Calculated properties

At the DFT-r2SCAN level, ScHfC (Pnma) shows a maximum on-site magnetic moment of 0.16 μ_B, a spontaneous magnetization of 0.16 T and an abs(P(E<sub>F</sub>)) of 11 %.
At the DFT-HSE06 level, Rb<sub>2</sub>PtSe<sub>2</sub> (Immm) shows a calculated minimum direct energy gap of 2.68 eV and a calculated E<sub>g</sub> (with SOC) of 2.06 eV.
According to DFT-r2SCAN, Ga<sub>3</sub>Al<sub>4</sub>SbAs<sub>4</sub>P<sub>2</sub> (Imm2) has a calculated minimum direct energy gap of 0.86 eV and a calculated E<sub>g</sub> (with SOC) of 0.84 eV.
According to r²SCAN+rVV10, K<sub>2</sub>TaNiAs<sub>2</sub> (P-4m2) has an enthalpy of formation of -0.48 eV per atom.
At the r²SCAN+rVV10 level, Na<sub>2</sub>Sr<sub>3</sub>NdCuZn<sub>4</sub>Si<sub>5</sub> (R3m) shows a volume of 22.2 Å3/atom.
At the DFT-HSE06 level, GeSi<sub>3</sub> (I-42d) shows an enthalpy of formation of 0.01 eV per atom.
According to DFT-r2SCAN, CaEu<sub>2</sub>Ag<sub>2</sub> (R-3) has an enthalpy of formation of -0.26 eV per atom.
At the DFT-r2SCAN level, Ni2Pt6Si8H (P1) (no spin) shows a volume of 13.8 Å3/atom.
At the HSE06 with spin-orbit coupling where it matters, at 300 K level, Cd<sub>3</sub>In<sub>3</sub>As<sub>2</sub>PSe<sub>3</sub> (Cm) (carriers: electrons) shows a m*<sub>DOS</sub>,e (HSE06) of 0.07 mₑ.
At the DFT-r2SCAN level, the (110) surface of FeCo2B (Pnma) shows a work function φ of 4.87 eV.
At the DFT-r2SCAN level, the SC16 GaAs (100) surface (Pa-3) shows a VBM depth below vacuum of 4.97 eV. Measurements on GaAs (F-43m) find an ionisation energy of 5.4 eV (single crystal, (100) face, 298 K, photoemission yield spectroscopy).
At the DFT-r2SCAN level, KLiS<sub>4</sub> (C2/c) shows a modulus of rigidity (G) of 5 GPa and a Young's modulus E of 13 GPa.
According to the study of adsorption in HSE06 (starting from r²SCAN's structures), the (110) surface of ZnBeTe2 (I-42d) has an E<sub>ads</sub> of CO (HSE06) of -0.67 eV.
According to DFT-r2SCAN, BaTh2N3 (P-3m1) (no spin) has an enthalpy of formation of -1.54 eV per atom.
At the DFT-r2SCAN level, Li<sub>2</sub>CdSiSe<sub>4</sub> (I-4) shows a volume of 24.3 Å3/atom.
According to DFT-HSE06, NaCu<sub>5</sub>S<sub>3</sub> (P6<sub>3</sub>22) has a calculated VBM–CBM gap of 0.00 eV. Measurements on NaCu5S3 (P6322) find an optical gap of 0.49 eV (hydrothermally synthesised, diffuse reflectance).